compound	case	theory	remark	quadrupole coupling C_Q of ⁷¹Ga [MHz]
melt-quenched amorphous InGaZnO4 (quench rate 3 K/ps)	Ga atom (bonded to 4 O; 2.94 Å from the defect) at an O vacancy holding one H (charge +1; as H on metal; the missing O was bonded to 1 Ga and 2 Zn; nearest metals Ga at 1.5 Å, Zn at 2.0 Å, Zn at 2.6 Å, Ga at 2.9 Å and Ga at 2.9 Å)	LAK on r2SCAN geometries	such values missed their lab check; a learned potential made the glass; includes a lasting rearrangement of the glass	19.9